Task: estimate the r2SCAN result for rock salt scandium monosulfide.
Answer: phonon-limited resistivity at 300 K along the most conductive direction (r2SCAN, with any spin-orbit correction) 31.76 μΩ-cm and weight resistivity due to phonon scattering (T = 300 K) 114.7 μΩ cm g/cm³

Q: What does r2SCAN give for Zr2InC MAX phase (P63/mmc)?
A: The phonon-limited resistivity at 300 K along the most conductive direction (r2SCAN, with any spin-orbit correction) is 11.35 μΩ-cm.

Q: What does r2SCAN give for Ge₂LaPd₂ (I4/mmm, #139)?
A: The phonon-limited resistivity at 300 K along the most conductive direction (r2SCAN, with any spin-orbit correction) is 17.11 μΩ-cm.

Q: What does r2SCAN give for LiTiGa6 (P4/mmm) (spin-orbit: if heavy)?
A: The phonon-limited resistivity at 300 K along the most conductive direction (r2SCAN, with any spin-orbit correction) is 26.02 μΩ-cm, the ratio of worst-direction to best-direction resistivity in r2SCAN, after any SOC correction is 1.62, the ρ_ph(77 K) from Ziman's resistivity formula is 5.82 μΩ-cm, the temperature coefficient of the phonon-limited resistivity at 300 K (r2SCAN, with any spin-orbit correction) is 0.351 % per K, the Drude momentum relaxation time of electrons at 300 K in r2SCAN, with any spin-orbit coupling correction included is 4.5 fs and the unscreened plasma frequency (r2SCAN, spin-orbit corrected where applicable) is 6.02 eV.

Task: estimate the r2SCAN result for TiNb5C5 (Cm) (spin-orbit: if heavy).
Answer: phonon-limited resistivity at 300 K along the most conductive direction (r2SCAN, with any spin-orbit correction) 25.02 μΩ-cm, ratio of worst-direction to best-direction resistivity in r2SCAN, after any SOC correction 1.33, electrical resistivity due to phonon scattering at 77 K in the Ziman approximation, using r2SCAN with any correction for spin-orbit interaction 2.23 μΩ-cm, temperature coefficient of the phonon-limited resistivity at 300 K (r2SCAN, with any spin-orbit correction) 0.461 % per K, Drude momentum relaxation time of electrons at 300 K in r2SCAN, with any spin-orbit coupling correction included 14.1 fs and unscreened plasma frequency (r2SCAN, spin-orbit corrected where applicable) 3.46 eV

Task: estimate the r2SCAN result for Cd₁₁Sr₃ (Immm, #71).
Answer: phonon-limited resistivity at 300 K along the most conductive direction (r2SCAN, with any spin-orbit correction) 25.13 μΩ-cm

Task: estimate the r2SCAN result for BeCNb₃ (Cmcm, #63).
Answer: phonon-limited resistivity at 300 K along the most conductive direction (r2SCAN, with any spin-orbit correction) 15.63 μΩ-cm

Q: What does r2SCAN give for BaLaRh₄ (F4̄3m, #216)?
A: The phonon-limited resistivity at 300 K along the most conductive direction (r2SCAN, with any spin-orbit correction) is 36.86 μΩ-cm.

Task: estimate the r2SCAN result for CdInNa₂ (F4̄3m, #216) (spin-orbit: if heavy).
Answer: phonon-limited resistivity at 300 K along the most conductive direction (r2SCAN, with any spin-orbit correction) 16.41 μΩ-cm, ratio of worst-direction to best-direction resistivity in r2SCAN, after any SOC correction 1.00, electrical resistivity due to phonon scattering at 77 K in the Ziman approximation, using r2SCAN with any correction for spin-orbit interaction 3.59 μΩ-cm, temperature coefficient of the phonon-limited resistivity at 300 K (r2SCAN, with any spin-orbit correction) 0.342 % per K, Drude momentum relaxation time of electrons at 300 K in r2SCAN, with any spin-orbit coupling correction included 10.9 fs and unscreened plasma frequency (r2SCAN, spin-orbit corrected where applicable) 5.22 eV

Q: What does r2SCAN give for Al₂CuNTi₃ (Fd3̄m, #227)?
A: The phonon-limited resistivity at 300 K along the most conductive direction (r2SCAN, with any spin-orbit correction) is 170.41 μΩ-cm.

Q: What does r2SCAN give for N₈Sc₅Ti₃ (R3̄m, #166)?
A: The phonon-limited resistivity at 300 K along the most conductive direction (r2SCAN, with any spin-orbit correction) is 15.57 μΩ-cm.

Q: What does r2SCAN give for TiV2GaC2 (P63/mmc)?
A: The phonon-limited resistivity at 300 K along the most conductive direction (r2SCAN, with any spin-orbit correction) is 17.12 μΩ-cm.